According to rVV10, Ge$_3$O$_4$ (P2$_1$/c, no. 14) has a wavenumber of the lowest-lying optical phonon at the Brillouin zone centre (negative if imaginary) of 95.93 cm-1. According to DFT (PBEsol), Cu$_2$GeHgSe$_2$Te$_2$ (Fmm2, no. 42) (+0.8% isotropic strain within the (010) plane) has a wavenumber of the lowest-lying optical phonon at the Brillouin zone centre (negative if imaginary) of 30.63 cm-1. According to HSE06 hybrid DFT, Ag$_2$PdY$_3$ (P4/mmm, no. 123) has a wavenumber of the lowest-lying optical phonon at the Brillouin zone centre (negative if imaginary) of 55.80 cm-1. At the HSE06 hybrid DFT level, Ba$_3$NiO$_4$ (R$\bar{3}$c, no. 167) (uniaxial strain ε = -2.4% along [11$\bar{2}$0]) shows a wavenumber of the lowest-lying optical phonon at the Brillouin zone centre (negative if imaginary) of -622.7 cm-1. At the MACE-MPA-0 (machine-learned potential) level, AlCu$_2$Pt (P4/mmm, no. 123) shows a wavenumber of the lowest-lying optical phonon at the Brillouin zone centre (negative if imaginary) of 111.3 cm-1. According to DFT (PBEsol), Lu$_2$O$_7$Zr$_2$ (C2/m, no. 12) has a wavenumber of the lowest-lying optical phonon at the Brillouin zone centre (negative if imaginary) of 59.83 cm-1, a mean clamped-ion dielectric constant of 3.885 and a long-wavelength index of refraction (isotropic average) of 1.971. At the BLYP+D3(BJ)+SOC level, AgCdH$_6$Ir (F$\bar{4}$3m, no. 216) (at the lattice parameters of NaCdIrH$_6$) shows a wavenumber of the lowest-lying optical phonon at the Brillouin zone centre (negative if imaginary) of -377.6 cm-1. According to DFT (PBEsol), Br$_6$CaIn$_2$Pb (R3, no. 146) (uniaxial strain ε = -1.5% along [0001]) has a wavenumber of the lowest-lying optical phonon at the Brillouin zone centre (negative if imaginary) of 34.58 cm-1, a mean clamped-ion dielectric constant of 4.495, a long-wavelength index of refraction (isotropic average) of 2.120 and a birefringence Δn (n$_e$ − n$_o$) of -0.060. At the r2SCAN meta-GGA level, InLi$_2$S$_3$SeY (Pm, no. 6) shows a wavenumber of the lowest-lying optical phonon at the Brillouin zone centre (negative if imaginary) of 67.24 cm-1, a mean clamped-ion dielectric constant of 6.082 and a long-wavelength index of refraction (isotropic average) of 2.466. At the HSE06 hybrid DFT level, α-Ti (P63/mmc) (-2.4% biaxial strain in the (10-10) plane) shows a wavenumber of the lowest-lying optical phonon at the Brillouin zone centre (negative if imaginary) of 115.8 cm-1. At the r2SCAN meta-GGA level, AgO$_2$Rb$_3$ (Ibam, no. 72) shows a wavenumber of the lowest-lying optical phonon at the Brillouin zone centre (negative if imaginary) of 21.56 cm-1, a mean clamped-ion dielectric constant of 3.461 and a long-wavelength index of refraction (isotropic average) of 1.860. According to r2SCAN meta-GGA, BMg$_2$ (P$\bar{3}$m1, no. 164) has a wavenumber of the lowest-lying optical phonon at the Brillouin zone centre (negative if imaginary) of 78.82 cm-1.